Simulation summary

Compound  Symmetry  Case  Functional  Remark  Result
monoclinic Sb2AsS2  C2/m  free-standing 2D crystal, 2 layers thick  r²SCAN+D3(BJ)  -  electron affinity (EA) 3.65 eV
(010) monoclinic LaSb2 surface  P21/c  10.9 Å thick  GGA-PBEsol  -  nearest-neighbor distance averaged over all atoms 2.965 Å; vertical distance between the film's topmost and bottommost nuclei 8.877 Å; min. internuclear distance 2.791 Å
monoclinic TaWMo2Se8  Cm  Bi_Mo defect (site 1 of 2), 1 of 4 replaced  r²SCAN  doubtful: it includes the strain energy of another functional's geometry  substitutional energy 4.82 eV
V2Se  P4/nmm  sheet, 1 layer  r²SCAN+D3(BJ)  -  E_vac − E_F 4.06 eV
cubic ZrCd3  Pm-3m  neutral Cd_Zr defect, simulation box of 32 atoms  r²SCAN+D3(BJ)-ATM  -  near-Fermi-level density of states (DOS, window half-width ≈ 0.4 eV) 0.650 states/eV per atom
orthorhombic Sr2AgCuBi2  Amm2  -  r²SCAN  -  cell length a 8.825 Å; lattice constant b 4.783 Å; c 8.278 Å; volumetric mass density 7.267 g/cm3; nearest-neighbor distance averaged over all atoms 3.013 Å; average distance from Bi to its 3 nearest neighbors 2.760 Å
orthorhombic RhPd14Ag  Amm2  neutral Ag_Pd defect (site 3 of 7), simulation box of 48 atoms  r²SCAN  -  average outward relaxation of the first-neighbor shell around the defect 0.017 Å; largest displacement of a host atom 0.050 Å
monoclinic Mg3Zn8Al  Cm  -  OFR2  -  near-Fermi-level density of states (DOS, window half-width ≈ 0.4 eV) 0.284 states/eV per atom
tetragonal Ba2ScO4  I4/mmm  -  HSE03  -  calculated bandgap 0.00 eV
PuNiC2  Amm2  (010) surface, 9.0 Å film  HSE  doubtful: it includes the strain energy of another functional's geometry  surface energy γ 1.92 J m-2
triclinic CoAgCu5  P1  Pd_Cu defect (next to 1 Ag, 1 Co and 10 Cu), 1 of 20 replaced  GGA-PBEsol  -  substitutional energy -0.33 eV
monoclinic Sc4PAsBi2  P2/m  neutral V_Sc defect (next to 1 As, 3 Bi and 2 P), 32 atoms per supercell, pure elements as reference  PET-MAD-S 1.6 (machine-learned potential)  -  E_f 3.31 eV